{"formula": "Ta3 supported on trimethylsilylated α-cristobalite SiO2(101) with OSiMe3 and OH surface densities of 2.4 and 2.4 nm⁻², respectively", "case": "most stable horizontal arrangement", "xc": "r2SCAN+rVV10", "remark": "may include a change of the surface itself; an atom lies within the surface; the flat form may be barely stable, or a saddle; the flat form isn't level", "shortest Ta-Ta distance within the cluster [Å]": 2.44, "shortest distance to a surface H atom [Å]": 2.07, "net Bader charge on the cluster [e]": 1.23, "net Hirshfeld spin moment on the cluster [μB]": 0.8, "adhesion energy against the free cluster frozen in this shape (positive if bound) [eV]": 2.25}